HSE predicts that TaVSi(001) in Pnma (11.8-Å-thick slab) has a workfunction of 4.33 eV. optB86b-vdW predicts that SrMg4Ge3 in P4/mmm has a density of states N(E) averaged over approximately E_F ± 0.4 eV of 0.191 states/eV per atom. MACE-MPA-0 (machine-learned potential) gives V3Mn2ReCo3Pt3 in P-1 a heat of formation of -0.30 eV/atom. HSE gives Mg₂LaSnGe(100) in I4mm (8.8-Å-thick slab) a workfunction of 3.67 eV. GGA-PBEsol gives Hg₃ZnTe₄(11-20) in R3m (11.3-Å-thick slab) an ionization energy of 4.92 eV. DFT-LDA gives a gallium atom occupying an indium lattice site (next to 4 As) in In₅AlP₄As₂ in P-4m2 (substitution level 1/20) (remark: doubtful: it includes the strain energy of another functional's geometry) a ΔE_sub of -0.24 eV. PET-MAD-S 1.6 (machine-learned potential) gives Zr3Ru4Ga in C2/m a V/N of 16.4 Å^3/atom. r²SCAN gives LaFeSn₃(100) in I4mm (9.3-Å-thick slab) (remark: doubtful) a workfunction of 3.95 eV.